Calculated properties

When Ag2Cl6HgNa2 (C2/m) is calculated with r2SCAN+rVV10, the field gradient Vzz (Na) is 0.113 ×10²¹ V/m², the field gradient's asymmetry (Na) is 0.25, the quadrupole coupling size (Na) is 0.284 MHz, the highest NQR line (Na) is 0.144 MHz, the field gradient Vzz (Ag) is -3.44 ×10²¹ V/m² and the field gradient's asymmetry (Ag) is 0.19. When Hf2Cu3Au (P4mm) is calculated with r²SCAN, the mean interband ε2 from 800 to 2500 nm is 24.